{"compound": "V2WP3", "space_group": "P-62c", "method": "PBEsol", "formation energy from the elements [eV per atom]": -0.8}
{"compound": "MgMnO3", "space_group": "Pm-3m", "method": "PBE", "formation energy from the elements [eV per atom]": -1.7}
{"compound": "Zn4Bi3Sb", "space_group": "P-6m2", "method": "PBEsol", "V/N [Å³ per atom]": 23}
{"compound": "WMoS3Se", "space_group": "P3m1", "system": "-1.5% biaxial strain in the (0001) plane", "method": "PBE+D3(BJ)", "lattice strain perpendicular to the (0001) planes [%]": 0.528}